{"formula": "Ga₂SSe", "sg": "P6̄m2", "xc": "GW (G0W0@PBE)", "calculated energy band gap [eV]": 1.92}
{"formula": "SiGe", "sg": "Cc", "xc": "GGA-PBEsol", "length of lattice vector a [Å]": 7.871, "cell parameter along the b axis [Å]": 15.71, "c lattice constant [Å]": 6.801}
{"formula": "thallium bismuth sulfide (TlBiS₂)", "sg": "R3̄m", "case": "(112̄0) slab, thickness t = 4.2 Å", "xc": "GGA-PBE", "mean distance to the closest neighbouring atom [Å]": 2.694, "slab thickness between the outermost nuclei [Å]": 2.457, "min. internuclear distance [Å]": 2.561}
{"formula": "AlGaCl₆", "sg": "C2", "xc": "LDA", "remark": "doubtful", "electron effective mass [m₀]": 0.87}
{"formula": "Si₂GeSn", "sg": "P4̄m2", "case": "point defect V(Sn)⁰, 32-site supercell, all Δμ = 0 relative to the elemental phases", "xc": "LDA", "E_f [eV]": 2.75}
{"formula": "TiNbSi₂", "sg": "Immm", "case": "(0 1 0) slab, thickness t = 4.5 Å", "xc": "GGA-PBEsol", "surface energy σ [J m-2]": 1.38}
{"formula": "ScInN2", "sg": "C2", "xc": "PET-OMat-S+D3(BJ) (machine-learned potential)", "polycrystalline shear modulus in the Voigt-Reuss-Hill approximation [GPa]": 111.0, "Young's modulus (Voigt–Reuss–Hill average) [GPa]": 277.2, "Poisson's ratio (Hill)": 0.248, "longitudinal wave speed cL in a polycrystal [km/s]": 7.142, "transverse sound velocity vt of the polycrystalline aggregate [km/s]": 4.132, "θD^el [K]": 596.6}
{"formula": "Ti₂NbCN₂", "sg": "Immm", "case": "(0 0 1) slab, thickness t = 18.3 Å", "xc": "GGA-PBEsol", "D(E) averaged from about 0.2 eV below to about 0.2 eV above EF [states/eV per atom]": 0.411}
{"formula": "Ga₂AlN₃", "sg": "I4̄m2", "case": "point defect Ga(Al)⁰, 30-site supercell, all Δμ = 0 relative to the elemental phases", "xc": "SevenNet-0+D3(BJ) (machine-learned potential)", "E_f [eV]": 1.89}
{"formula": "In₆Al", "case": "thin film exposing the (100) face, with a thickness of about 12 Å", "xc": "GGA-PBE", "vacuum work function [eV]": 3.85}
{"formula": "Sc2Al3GaN6", "sg": "Cm", "xc": "PW91", "remark": "doubtful: it includes the strain energy of another functional's geometry", "alloy formation enthalpy from the C2/m parent compounds Sc₅GaN₆ and Al₅GaN₆ [meV atom⁻¹]": 81.73}
{"formula": "wurtzite GaN", "sg": "P63mc", "case": "neutral Ga vacancy, 36-atom cell", "xc": "GGA-PBE", "mean radial shift ⟨Δr⟩ of the defect's first neighbours (negative if inward) [Å]": 0.198, "greatest distance moved by any host atom [Å]": 0.214}
{"formula": "Sc₂InN₃", "sg": "I4/mmm", "case": "(1 1 0) slab, thickness t = 6.9 Å", "xc": "GGA-PBE", "mean distance to the closest neighbouring atom [Å]": 2.221, "slab thickness between the outermost nuclei [Å]": 4.691, "min. internuclear distance [Å]": 2.182}
{"formula": "MgIr2Si", "sg": "Fm-3m", "case": "(110) surface, 6.3 Å film", "xc": "r²SCAN", "surface energy σ [J m-2]": 1.56}
{"formula": "HfTaNbC₃", "sg": "Imm2", "case": "point defect V(Hf)⁰, 30-site supercell, all Δμ = 0 relative to the elemental phases", "xc": "r²SCAN", "E_f [eV]": 5.72}
{"formula": "rock-salt sodium chloride", "sg": "Fm3̄m", "xc": "GW (G0W0@PBE)", "calculated energy band gap [eV]": 8.02, "experiment": "band gap 8.5 eV (rock-salt, approximate)"}
{"formula": "niobium disulfide (NbS₂)", "sg": "P6₃mc", "case": "2D form, 2 layers thick", "xc": "PBE+D3(BJ)", "vacuum work function [eV]": 5.36}
{"formula": "TiCoNiAl", "sg": "P4mm", "xc": "PET-OMat-S (machine-learned potential)", "polycrystalline shear modulus in the Voigt-Reuss-Hill approximation [GPa]": 58.10, "Young's modulus (Voigt–Reuss–Hill average) [GPa]": 155.0, "elastic constant C11 [GPa]": 193.1, "elastic constant C12 [GPa]": 120.2, "elastic constant C13 [GPa]": 143.2, "elastic constant C33 [GPa]": 209.7}
{"formula": "AlGaN2", "sg": "Pca21", "case": "(100) surface, 5.5 Å film", "xc": "GGA-PBEsol", "ionization potential [eV]": 5.76}
{"formula": "silica (SiO₂)", "case": "thin film exposing the (001) face, ~8 Å thick, outermost Si replaced by Sn", "xc": "HSE", "conduction band minimum below the vacuum level [eV]": 4.17}
{"formula": "BiSb", "sg": "R3m", "case": "(11-20) surface, 6.7 Å film", "xc": "PET-OMAD-S (machine-learned potential)", "surface energy σ [J m-2]": 0.59}
{"formula": "In₄GaAs₄Sb", "sg": "Cm", "xc": "HSE", "calculated largest energy gap near the Fermi level [eV]": 0.386, "calculated highest occupied to lowest unoccupied eigenvalue gap [eV]": 0.386}
{"formula": "Cd₂ZnS₂Se", "sg": "Cm", "case": "(0 1 0) slab, thickness t = 8.0 Å", "xc": "revPBE", "ionization potential [eV]": 5.77}
{"formula": "Fe₉Co₇", "sg": "Pm3̄m", "case": "point defect Mn(Fe) (next to 8 Fe), 1 out of 18", "xc": "GGA-PBEsol", "length of lattice vector a [Å]": 5.603, "average bond length at the dopant site (8 nearest neighbors) [Å]": 2.432, "relative change in mean atomic volume [%]": 0.176}